Computed values

* amorphous SiO2 surface with an OH density of 4.1 nm⁻², Si2H6 adsorbed, 1.45 nm² cell: rev-vdW-DF2//r2SCAN+rVV10 (remark: not checked against measurements; one patch of a glass that a learned potential made; the slab has a lower form) adsorption energy for molecular (undissociated) adsorption, negative if favourable -0.51 eV
* amorphous Al2O3 surface with an OH density of 7.2 nm⁻², (tert-butyl)(dimethylamino)dimethylsilane adsorbed, 1.11 nm² cell: HSE06-D3(BJ)//r2SCAN+rVV10 (remark: not checked against measurements; one patch of a glass that a learned potential made; the slab has a lower form) adsorption energy for molecular (undissociated) adsorption, negative if favourable -1.16 eV
* pristine W(110), MoCl5 adsorbed on a full inhibitor layer of 3-hexyne (bound by hexyne → C6H9* + ½ H2; 3.4 per nm²), less one molecule per cell,, 1.48 nm² cell: r2SCAN+rVV10 (remark: not checked against measurements) adsorption energy for molecular (undissociated) adsorption, negative if favourable -4.89 eV
* amorphous Si3N4 with 4.3 NH2 and 4.3 NH per nm², MoO2Cl2 adsorbed on a full inhibitor layer of dichlorodimethylsilane (bound by SiMe2Cl2 + H* → SiC2H6Cl* + HCl; 2.6 per nm²), 1.16 nm² cell: r2SCAN+rVV10 (remark: not checked against measurements; one patch of a glass that a learned potential made; the slab has a lower form) adsorption energy for molecular (undissociated) adsorption, negative if favourable -0.82 eV
* amorphous HfO2 surface with an OH density of 6.7 nm⁻², tetrakis(dimethylamido)hafnium adsorbed on a full inhibitor layer of pivalic acid (bound by tBuCOOH + OH* → C5H9O2* + H2O; 3.3 per nm²), 1.19 nm² cell: HSE06-D3(BJ)//r2SCAN+rVV10 (remark: not checked against measurements; one patch of a glass that a learned potential made) adsorption energy for molecular (undissociated) adsorption, negative if favourable -0.66 eV
* pristine Ru(0001), tetrakis(ethylmethylamido)hafnium adsorbed, 1.01 nm² cell: rev-vdW-DF2//r2SCAN+rVV10 (remark: this method missed its lab check on desorption; crowded by its periodic images) adsorption energy for molecular (undissociated) adsorption, negative if favourable -3.09 eV
* TiN(100) (clean surface), dicarbonyl(methylcyclopentadienyl)(nitrosyl)molybdenum adsorbed on a full inhibitor layer of bis(dimethylamino)dimethylsilane (bound by SiMe2(NMe2)2 → SiC4H12N* + C2H6N*; 1.1 per nm²), 1.78 nm² cell: r2SCAN+rVV10 (remark: not checked against measurements; it binds more strongly between the inhibitors) adsorption energy for molecular (undissociated) adsorption, negative if favourable -1.49 eV